Calculated properties

Task: estimate the DFT (r2SCAN) result for MgAg2GeSe4 in #40.
Answer: density 5.010 g/cm³, avg. NN distance rNN 2.479 Å, cell parameter a 8.902 Å, b-axis length 8.372 Å and lattice parameter c 11.18 Å

Task: estimate the SOGGA11 result for HfNbSe2Te2 in #12 (+1% (100) biaxial strain, out-of-plane dimension fixed).
Answer: DOS near EF (about ±0.2 eV) 0.502 states/eV per atom

Task: estimate the WC result for PtCu5Al4 in #156 (biaxial ε∥ = -1.2%, (0001) plane) (remark: doubtful).
Answer: DOS near EF (about ±0.2 eV) 0.288 states/eV per atom

Q: What does DFT (PBEsol) give for CrFe2Ni5 in #139 (remark: doubtful)?
A: The polycrystalline shear wave velocity is 3.538 km s⁻¹ and the Debye temperature derived from elastic moduli is 531.7 K.

Task: estimate the hybrid DFT (HSE06) result for V5AgC2 in Immm.
Answer: calculated Eg 0.00 eV

Task: estimate the hybrid DFT (HSE06) result for NbRhNi2 in #123.
Answer: second-order elastic constant C13 171.4 GPa, second-order elastic constant C33 362.6 GPa, second-order elastic constant C44 143.9 GPa, isotropic Poisson ratio (VRH) 0.287, longitudinal acoustic velocity (polycrystalline average) 6.343 km s⁻¹ and polycrystalline shear wave velocity 3.467 km s⁻¹

Task: estimate the CAM-B3LYP result for CuNb13O33 in #12 (biaxial ε∥ = +4.5%, (100) plane) (remark: doubtful: the k-mesh, or the interpolation on it, may be too coarse).
Answer: calculated minimum direct energy gap 6.118 eV

Q: What does TASK give for In5PSb4 in #82 (under an applied pressure of 3 GPa)?
A: The calculated minimum direct energy gap is 0.926 eV.